First-principles data

| Crystal | Space group | Theory | Remark | ΔEf [eV atom⁻¹] |
|---|---|---|---|---|
| CsRbCl2 | P4/mmm | PET-OMat-S (machine-learned potential) | - | -2.10 |
| HfZr2CN2 | Immm | DFT (PBE) | - | -1.54 |
| orthorhombic Nb3MoCo2 | Fmm2 | PET-OMat-S (machine-learned potential) | - | -0.11 |
| cubic ordered Cs0.75Rb0.25H | Pm-3m | DFT (PBEsol) | - | -0.19 |
| stephanite (Ag5SbS4) | - | r2SCAN meta-GGA | - | -0.20 |
| Pt2Mo-type VNi2 | - | DFT-LDA | - | -0.28 |
| monoclinic SnGeTeSe | Cm | LAK | doubtful: it includes the strain energy of another functional's geometry | -0.10 |
| orthorhombic ordered Mg0.25Zn0.75O | Amm2 | r2SCAN meta-GGA | - | -1.95 |
| K4Na4AsPCl2 | Pm | WC | - | -0.92 |
| trigonal ReRu | P-3m1 | DFT (PBE) | - | -0.04 |
| monoclinic Al2GaB3N6 | Cm | PET-OMat-S (machine-learned potential) | - | -0.82 |
| orthorhombic Na2LiN3O6 | Imm2 | MACE-MPA-0 (machine-learned potential) | - | -1.03 |
| tetragonal HfZrGe2O8 | P422 | r2SCAN+rVV10 | - | -2.91 |
| ZnPt | P213 | PET-OMat-S (machine-learned potential) | - | -0.46 |
| tetragonal GeSi2N4 | I-42d | DFT (PBEsol) | doubtful | -0.84 |
| orthorhombic CdBi2O6 | Pmn2_1 | DFT (PBE) | - | -0.78 |
| FeCoNi2 | Pmmm | DFT (PBE) | doubtful: it includes the strain energy of another functional's geometry | 0.03 |
| orthorhombic HfMoSi | Pnma | DFT (PBE) | doubtful: it includes the strain energy of another functional's geometry | -0.69 |
| monoclinic Bi2Sb2Te5Se | Cm | MACE-MPA-0 (machine-learned potential) | - | -0.24 |
| chalcopyrite LiInTe2 | I-42d | DFT (PBE) | - | -0.64 |
| orthorhombic ordered Ge0.5Si0.5O2 | Pmn2_1 | SevenNet-0+D3(BJ) (machine-learned potential) | - | -2.24 |
| orthorhombic LaPt2GeSi | Pmm2 | r2SCAN meta-GGA | doubtful: it includes the strain energy of another functional's geometry | -1.11 |
| monoclinic InGa3AlPAs4 | Cm | r2SCAN meta-GGA | - | -0.48 |
| orthorhombic ZrPtS4 | Imma | rev-vdW-DF2 | - | -1.07 |